{"formula": "MnFeNi", "sg": "I4mm", "xc": "PBEsol", "remark": "doubtful", "heat of formation [eV atom⁻¹]": 0.01}
{"formula": "Mn₂FeSn", "sg": "Ama2", "xc": "LDA", "remark": "doubtful: it includes the strain energy of another functional's geometry", "heat of formation [eV atom⁻¹]": 0.13}
{"formula": "Hf₂Sn₂S₅Se₂Te", "sg": "P1", "xc": "LDA", "remark": "doubtful: it includes the strain energy of another functional's geometry", "heat of formation [eV atom⁻¹]": -0.86}
{"formula": "MgZnAl4O8", "sg": "F-43m", "xc": "PBE", "remark": "doubtful: it includes the strain energy of another functional's geometry", "heat of formation [eV atom⁻¹]": -2.78}
{"formula": "YAl2N3", "sg": "P-3m1", "xc": "PBE", "heat of formation [eV atom⁻¹]": -1.13}
{"formula": "Zr₂Co₂In", "sg": "P4/mbm", "xc": "PET-OMat-S (machine-learned potential)", "heat of formation [eV atom⁻¹]": -0.37}
{"formula": "magnesium metasilicate ilmenite", "experiment": "formation enthalpy = -1486.6 kJ/mol (ilmenite, 298.15 K)", "xc": "PBEsol", "remark": "doubtful: it includes the strain energy of another functional's geometry", "heat of formation [eV atom⁻¹]": -2.79}
{"formula": "LiPt", "sg": "P-6m2", "xc": "MACE-MPA-0 (machine-learned potential)", "heat of formation [eV atom⁻¹]": -0.62}
{"formula": "2H-lanthanum dibromide", "sg": "P6₃/mmc", "case": "2D form, 1 monolayer", "xc": "PET-OMat-S (machine-learned potential)", "remark": "doubtful: it includes the strain energy of another functional's geometry", "heat of formation [eV atom⁻¹]": -1.94}
{"formula": "HfTiS₂Se₂", "sg": "P2/m", "case": "2D form, 1 monolayer", "xc": "PET-OMat-S (machine-learned potential)", "remark": "doubtful: it includes the strain energy of another functional's geometry", "heat of formation [eV atom⁻¹]": -1.33}
{"formula": "rocksalt scandium nitride", "sg": "Fm3̄m", "experiment": "formation enthalpy = -284.5 kJ/mol, or -1.474 eV/atom (single crystal, 298 K)", "xc": "PBE", "heat of formation [eV atom⁻¹]": -1.92}
{"formula": "vacancy-ordered double perovskite cesium hexachloroplumbate(IV)", "xc": "PBEsol", "remark": "doubtful: it includes the strain energy of another functional's geometry", "heat of formation [eV atom⁻¹]": -1.42}